Simulation summary

formula & case & functional & remark & result \\
\hline
4H-SiC & N$_{\mathrm{C}}$-V$_{\mathrm{Si}}$ pair, hk pair with h on the C sublattice and k on the Si sublattice, net magnetic moment 2 μB when the charge is -1 and 1 μB when it is -2 & DFT-HSE06 & such values missed their lab check & photoluminescence linewidth at 0 K for recombination of a valence-band hole with the defect in charge state -2 0.38 eV \\
Si & Te$_{\mathrm{Si}}$-O$_{\mathrm{i}}$ pair, total magnetization (μB): 1 for q = +1, 0 for q = 0 & DFT-r2SCAN & depends on the cell's size; such values missed their lab check & emission linewidth at 0 K for electron capture by the +1 charge state 0.03 eV; photoluminescence linewidth at 0 K for recombination of a valence-band hole with the defect in charge state 0 0.04 eV \\